## SnBi₂CaO₆ in R3
r²SCAN shifted to the HSE06 gap with spin–orbit coupling results
direct absorption onset at α = 1 μm⁻¹: 3.78 eV
calculated absorption onset relative to the band gap: 0.05 eV
direct absorption onset at α = 10 μm⁻¹: 3.84 eV
α_dir(589 nm): 0.00 per μm
photovoltaic efficiency limit of a 0.5 μm film from direct optical transitions: 0.3 %

## UTlCl₆ in C2/m
r²SCAN+U shifted to the HSE06 gap results
direct absorption onset at α = 1 μm⁻¹: 3.89 eV
calculated absorption onset relative to the band gap: 0.29 eV
direct absorption onset at α = 10 μm⁻¹: 4.06 eV
α_dir(589 nm): 0.00 per μm
photovoltaic efficiency limit of a 0.5 μm film from direct optical transitions: 0.1 %

## VPb₂OF₆ in C2/c
r²SCAN+U shifted to the HSE06 gap results
direct absorption onset at α = 1 μm⁻¹: 5.62 eV
calculated absorption onset relative to the band gap: 1.66 eV
direct absorption onset at α = 10 μm⁻¹: 5.86 eV
α_dir(589 nm): 0.00 per μm
photovoltaic efficiency limit of a 0.5 μm film from direct optical transitions: 0.0 %

## C₄H₁₀Cl₂GaN in P2₁/c
r²SCAN+rVV10 shifted to the HSE06 gap results
direct absorption onset at α = 1 μm⁻¹: 6.43 eV
calculated absorption onset relative to the band gap: 0.25 eV
direct absorption onset at α = 10 μm⁻¹: 6.78 eV
α_dir(589 nm): 0.00 per μm
photovoltaic efficiency limit of a 0.5 μm film from direct optical transitions: 0.0 %

## SnCaK₂S₄ in I-42m
r²SCAN+rVV10 shifted to the HSE06 gap results
direct absorption onset at α = 1 μm⁻¹: 3.64 eV
calculated absorption onset relative to the band gap: 0.04 eV
direct absorption onset at α = 10 μm⁻¹: 3.97 eV
α_dir(589 nm): 0.00 per μm
photovoltaic efficiency limit of a 0.5 μm film from direct optical transitions: 0.7 %

## K₅FrBr₆ in C2/m
r²SCAN+rVV10 shifted to the HSE06 gap results
direct absorption onset at α = 1 μm⁻¹: 5.48 eV
calculated absorption onset relative to the band gap: 0.05 eV
direct absorption onset at α = 10 μm⁻¹: 6.26 eV
α_dir(589 nm): 0.00 per μm
photovoltaic efficiency limit of a 0.5 μm film from direct optical transitions: 0.0 %

## V₂MgBr₆ in C2/m
r²SCAN+U+rVV10 shifted to the HSE06 gap results
direct absorption onset at α = 1 μm⁻¹: 4.27 eV
calculated absorption onset relative to the band gap: 0.16 eV
direct absorption onset at α = 10 μm⁻¹: 5.56 eV
α_dir(589 nm): 0.00 per μm
photovoltaic efficiency limit of a 0.5 μm film from direct optical transitions: 0.0 %

## Ba₂H₃F₁₈AsB₂ in P6₃/mmc
r²SCAN shifted to the HSE06 gap results
direct absorption onset at α = 1 μm⁻¹: 8.89 eV
calculated absorption onset relative to the band gap: 0.63 eV
direct absorption onset at α = 10 μm⁻¹: 9.21 eV
α_dir(589 nm): 0.00 per μm
photovoltaic efficiency limit of a 0.5 μm film from direct optical transitions: 0.0 %

## AsP₂O₇ in P1
r²SCAN shifted to the HSE06 gap results
direct absorption onset at α = 1 μm⁻¹: 4.21 eV
calculated absorption onset relative to the band gap: 0.01 eV
direct absorption onset at α = 10 μm⁻¹: 4.36 eV
α_dir(589 nm): 0.00 per μm
photovoltaic efficiency limit of a 0.5 μm film from direct optical transitions: 0.0 %

## adolfpateraite (KUO₂(SO₄)(OH)·H₂O)
r²SCAN shifted to the HSE06 gap results
direct absorption onset at α = 1 μm⁻¹: 4.52 eV
calculated absorption onset relative to the band gap: 0.06 eV
direct absorption onset at α = 10 μm⁻¹: 4.70 eV
α_dir(589 nm): 0.00 per μm
photovoltaic efficiency limit of a 0.5 μm film from direct optical transitions: 0.0 %

## SnScCsF₆ in P3
r²SCAN shifted to the HSE06 gap results
direct absorption onset at α = 1 μm⁻¹: 6.09 eV
calculated absorption onset relative to the band gap: 0.12 eV
direct absorption onset at α = 10 μm⁻¹: 6.11 eV
α_dir(589 nm): 0.00 per μm
photovoltaic efficiency limit of a 0.5 μm film from direct optical transitions: 0.0 %

## KBe2(BO3)F2 in R-3c
r²SCAN shifted to the HSE06 gap results
direct absorption onset at α = 1 μm⁻¹: 8.75 eV
calculated absorption onset relative to the band gap: 0.62 eV
direct absorption onset at α = 10 μm⁻¹: 9.91 eV
α_dir(589 nm): 0.00 per μm
photovoltaic efficiency limit of a 0.5 μm film from direct optical transitions: 0.0 %